A neutral Ir vacancy (V_Ir) in LaIrAl₆ (P4/mmm) (cell size N_atoms = 32) was studied in vdW-DF-cx, where its average DOS within approximately ±0.4 eV of the Fermi level equals 0.323 states/eV per atom.